Computed values

crystal, symmetry, method, bulk modulus [GPa]
LiZnGa3As4, No. 111, r2SCAN, 68
Hg2Cd5Zn2Te3Se6, P1, r2SCAN+rVV10, 52
ZrMnGe, No. 62, r2SCAN, 121
PtTa2O7, C2/c, r2SCAN, 159
lutetium tungstate, No. 167, r2SCAN, 52
KAlTeSe, No. 15, r2SCAN+rVV10, 24
Ti4SiB7, No. 164, r2SCAN, 230
PrNi2Sb2, P4/nmm, r2SCAN, 106
Re5CN, No. 187, r2SCAN, 417
Ni6OsZn, No. 225, r2SCAN, 215
rubidium metatitanate, No. 63, r2SCAN, 39
CsIr2B2, P4/mmm, r2SCAN+rVV10, 82
Cs6Ga13Ge13As8, F-43m, r2SCAN+rVV10, 55
Na2Li3Fe5O10, No. 166, r2SCAN+U+rVV10, 133
Ni2SbTe2, P63/mmc, r2SCAN, 39
quaternary Heusler MnCoRhSn, -, r2SCAN, 168